crystal & space group & case & method & remark & E$_{form}$ [eV] \\
\hline
La$_2$Ag$_3$InAl$_4$ & P-4m2, tetragonal & V$_\text{Ag}^{×}$ (5-fold site), 30-atom cell, from the pure elements & TM & doubtful: it includes the strain energy of another functional's geometry & 0.81 \\
ScAl$_2$ & Cmmm, orthorhombic & V$_\text{Al}^{×}$, 72-atom cell, Al-rich & DFT-LDA & doubtful: it includes the strain energy of another functional's geometry & 1.71 \\